{"compound": "cesium rubidium platinum chloride (CsRbPtCl6)", "space_group": "No. 216", "system": "at p = 4 GPa", "method": "GGA-PBE", "CBM effective mass [m₀]": 0.62}
{"compound": "lead calcium titanium oxide (PbCaTi2O6)", "space_group": "No. 121", "system": "using the PbCaHf2O6 cell parameters", "method": "r²SCAN", "remark": "doubtful", "CBM effective mass [m₀]": 0.89}